Computed values

MoO2-type TcO₂, (0 1 0) surface plane, 7.1-Å-thick slab by DFT (PBEsol) => surface energy per unit area 1.82 J/m²